Simulation summary

We ran DFT-PBE on a (110)-oriented surface of rutile-type SiO2 (thickness t = 15.0 Å) and found that its mean distance to the nearest neighbour is 1.750 Å, its distance between the film's outermost nuclei is 14.38 Å and its shortest distance between two atoms is 1.679 Å.
We ran PBE+D3(BJ) on an atomically thin sheet of NbSe2 in P6_3/mmc (layer count 2) and found that its mean distance to the nearest neighbour is 2.597 Å, its height between the outermost atoms is 9.713 Å and its mean spacing of the layers is 6.339 Å.
We ran DFT-PBE on a (010)-oriented surface of In3P2As in Imm2 (thickness t = 12.8 Å) and found that its mean distance to the nearest neighbour is 2.576 Å, its distance between the film's outermost nuclei is 11.13 Å and its shortest distance between two atoms is 2.547 Å.
We ran DFT (r2SCAN) on a (111)-oriented surface of Cu3Au-type Pt3Cd (thickness t = 9.2 Å) and found that its mean distance to the nearest neighbour is 2.783 Å, its distance between the film's outermost nuclei is 7.488 Å and its shortest distance between two atoms is 2.767 Å.
When the (010) surface of ZrTi2FeNi2 in P21/m (8.2 Å film) is calculated with DFT-PBEsol (remark: doubtful), the mean distance to the nearest neighbour is 2.455 Å, the distance between the film's outermost nuclei is 6.321 Å and the shortest distance between two atoms is 2.394 Å.
We ran r2SCAN+D3(BJ) on a sheet of ScAlSe3 in P3m1 (1 layer) and found that its mean distance to the nearest neighbour is 2.446 Å, its height between the outermost atoms is 6.363 Å and its lattice constant a is 3.857 Å.
When an atomically thin sheet of Sn2Ge2Se3Te in Pm (1 monolayer) is calculated with rev-vdW-DF2, the mean distance to the nearest neighbour is 2.706 Å, the height between the outermost atoms is 8.750 Å, the lattice constant a is 4.168 Å and the lattice constant b is 4.322 Å.
When the (110) surface of LiGaO2 in P4/mmm (8.5 Å film) is calculated with DFT-PBE, the mean distance to the nearest neighbour is 1.972 Å, the distance between the film's outermost nuclei is 8.449 Å and the shortest distance between two atoms is 1.923 Å.
We ran DFT (LDA) on a (010)-oriented surface of ordered Al0.25Ga0.75As in Cm (thickness t = 7.9 Å) and found that its mean distance to the nearest neighbour is 2.411 Å, its distance between the film's outermost nuclei is 6.428 Å and its shortest distance between two atoms is 2.390 Å.
When a (0001)-oriented surface of Ti in P6/mmm (thickness t = 3.7 Å) is calculated with DFT-PBEsol, the mean distance to the nearest neighbour is 2.575 Å, the distance between the film's outermost nuclei is 2.543 Å and the shortest distance between two atoms is 2.543 Å.
When an atomically thin sheet of GeC in P6_3/mmc (1 monolayer) is calculated with rev-vdW-DF2, the mean distance to the nearest neighbour is 1.864 Å, the height between the outermost atoms is 0.000 Å and the lattice constant a is 3.229 Å.
When an atomically thin sheet of ordered MoS1.5Te0.5 in Cm (1 monolayer) is calculated with r2SCAN+D3(BJ), the mean distance to the nearest neighbour is 2.448 Å, the height between the outermost atoms is 3.995 Å, the lattice constant a is 3.260 Å and the lattice constant b is 11.20 Å.
When a (10-10)-oriented surface of ordered W0.5Mo0.5Ge in P-3m1 (thickness t = 10.9 Å) is calculated with DFT-PBEsol, the mean distance to the nearest neighbour is 2.510 Å, the distance between the film's outermost nuclei is 9.950 Å and the shortest distance between two atoms is 2.465 Å.
We ran DFT-PBE on a (100) film of Sr4As2O (about 7 Å thick (on the ordered crystal's own axes), with Pb for the outermost Sr) and found that its mean distance to the nearest neighbour is 2.714 Å, its height between the outermost atoms is 5.415 Å and its distance from a replaced site to the nearest atom of the rest of the film is 2.458 Å.
We ran DFT-PBEsol on a (010)-oriented surface of ordered Zr0.5Ti0.5S2 in P2_1/m (thickness t = 7.3 Å) and found that its mean distance to the nearest neighbour is 2.315 Å, its distance between the film's outermost nuclei is 6.874 Å and its shortest distance between two atoms is 2.204 Å.
We ran DFT-PBEsol on a thin film exposing the (11-20) face of ThCd2 (ca. 8 Å thick, outermost thorium exchanged for lanthanum) and found that its mean distance to the nearest neighbour is 3.026 Å, its height between the outermost atoms is 5.159 Å and its distance from a replaced site to the nearest atom of the rest of the film is 3.312 Å.
When a (001)-oriented surface of beta-MnB (thickness t = 4.1 Å) is calculated with DFT-PBEsol (remark: doubtful), the mean distance to the nearest neighbour is 1.874 Å, the distance between the film's outermost nuclei is 2.945 Å and the shortest distance between two atoms is 1.663 Å.
When a (0001)-oriented surface of In2S3 in R-3c (thickness t = 8.9 Å) is calculated with DFT-PBE, the mean distance to the nearest neighbour is 2.606 Å, the distance between the film's outermost nuclei is 6.088 Å and the shortest distance between two atoms is 2.541 Å.
We ran DFT-PBE on a (010)-oriented surface of B3N2P in Cm (thickness t = 6.7 Å) and found that its mean distance to the nearest neighbour is 1.476 Å, its distance between the film's outermost nuclei is 6.234 Å and its shortest distance between two atoms is 1.281 Å.
When a (010)-oriented surface of Cu3In2AlO6 in C2/m (thickness t = 14.4 Å) is calculated with DFT-PBE, the mean distance to the nearest neighbour is 1.915 Å, the distance between the film's outermost nuclei is 12.62 Å and the shortest distance between two atoms is 1.842 Å.
When a (110)-oriented surface of AgPb in Pm-3m (thickness t = 12.9 Å) is calculated with DFT-PBE, the mean distance to the nearest neighbour is 3.102 Å, the distance between the film's outermost nuclei is 10.54 Å and the shortest distance between two atoms is 3.071 Å.
When a (100)-oriented surface of Co2HfSi2 in I4/mmm (thickness t = 3.7 Å) is calculated with DFT-PBE, the mean distance to the nearest neighbour is 2.319 Å, the distance between the film's outermost nuclei is 2.513 Å and the shortest distance between two atoms is 2.222 Å.
We ran DFT-PBE on a (100)-oriented surface of TiSi in Cmmm (thickness t = 5.5 Å) and found that its mean distance to the nearest neighbour is 2.647 Å, its distance between the film's outermost nuclei is 3.699 Å and its shortest distance between two atoms is 2.639 Å.
When the (101) surface of L10 FePt in P4/mmm (8.7 Å film) is calculated with DFT-PBEsol, the mean distance to the nearest neighbour is 2.606 Å, the distance between the film's outermost nuclei is 6.487 Å and the shortest distance between two atoms is 2.604 Å.